crystal	space group	system	theory	remark	result
anatase titanium dioxide	I4<sub>1</sub>/amd, No. 141	Ti monovacancy, most stable geometry for each charge state	HSE06	a doubtful state; the supercell may bias an open shell's anisotropy; it may have changed its form; not checked against measurements	ΔE<sub>f</sub> (q = 0) at a hydrostatic volume change ΔV/V<sub>0</sub> = +1.5% -205 meV; formation energy at +2% (001) biaxial strain relative to the unstrained crystal, q = 0 -299 meV
hafnium oxide	Pca2<sub>1</sub>, No. 29	complex formed by Si substituting for Hf and an O monovacancy, most stable geometry for each charge state	HSE06	the supercell may bias an open shell's anisotropy; a charge isn't stable at this strain; not checked against measurements	formation enthalpy change ΔH<sub>f</sub> of the defect (q = +1, E<sub>F</sub> = E<sub>VBM</sub>) at +1.5% hydrostatic volumetric strain 173 meV; ΔE<sub>form</sub> (+2% biaxial strain, (001) plane, q = +1, E<sub>F</sub> at VBM) 44 meV
InGaZnO4	P2/m	W on Ga's site, with its cations ordered, in its lowest form at each charge	HSE06	the supercell may bias an open shell's anisotropy; a charge isn't stable at this strain; not checked against measurements	formation enthalpy change ΔH<sub>f</sub> of the defect (q = +1, E<sub>F</sub> = E<sub>VBM</sub>) at +1.5% hydrostatic volumetric strain -136 meV; ΔE<sub>form</sub> (+2% biaxial strain, (001) plane, q = +1, E<sub>F</sub> at VBM) 80 meV